First-principles data

Formula  Theory  Remark  Reaction energy with each species adsorbed separately [eV]
*N2H4 + *I → *NH2NH + *HI on Mo(110)  optB88-vdW//rev-vdW-DF2  not checked against measurements  1.19
CH2CHCHCH* → CH2CHCHC* + H* on Ru(10-11)  optB88-vdW//rev-vdW-DF2  not checked against measurements  -0.57